Simulation summary

1. InGaZnO₄ in a low-density amorphous state at 5.24 g/cm³, Zn atom (bonded to 4 O; 3.96 Å from the defect) at an O vacancy holding one H (charge +1; as H on metal; the missing O was bonded to 2 Ga and 1 Zn; nearest metals Ga at 1.7 Å, Ga at 1.8 Å, Zn at 3.4 Å, Ga at 3.9 Å and In at 3.9 Å): r2SCAN (remark: not checked against measurements; a learned potential made the glass; without the cell's charged background, about 0.2 eV higher per unit of positive charge; with the core hole its sign may differ) ΔEB(Zn 1s, initial state) with respect to the pristine-film Zn average -0.06 eV, initial-state contribution to the Zn 1s binding energy shift, referenced to the same atom with no defect present 0.05 eV